## AgCaTeF (P4/nmm), uniaxially strained by +1% along [001]
HSE06 results
calculated Eg: 2.1 eV

## In₂Cu₂Pd₃ (R3̄m)
HSE06 results
N(E) within ~0.2 eV of EF: 0.286 states/eV per atom

## InKC₂O₆ (R3̄)
mBJ results
remark: doubtful
electron effective mass: 1.10 m_e

## MnRhAs (P-62m), spins parallel
rMS-RPBEl results
net spin moment: 1.1 μ_B/atom

## Cr2MoSe4Te2 (P3m1), at 4.5 GPa
rVV10 results
remark: not the ground state; doubtful
calculated Eg: 0.0 eV

## SeO₄ (C2/c)
MVS results
remark: not the ground state
net spin moment: 0.4 μ_B/atom

## Hg₃Cd₂Se₂TeS₂ (Pm), 3 GPa
r2SCANh results
calculated lowest direct band-gap energy E_dir: 0.552 eV

## ScZn₂LiO₄ (Aem2)
rigid-ion Morse (force field) results
remark: doubtful: it relaxed to a cell whose proportions differ from the given one's by over 8%
V/N: 12 Å^3/atom